CuMnMoO5 (C2/c) / r²SCAN+U / largest atomic moment 4.17 μB / magnetisation 0.00 T / lead of parallel spins over the best other order -22.3 meV per magnetic atom
UMnSbN (P4/nmm) / r²SCAN+rVV10 / largest atomic moment 3.81 μB / magnetisation 0.00 T / size of the spin polarisation at Fermi level 0.0 % / lead of parallel spins over the best other order -65 meV per magnetic atom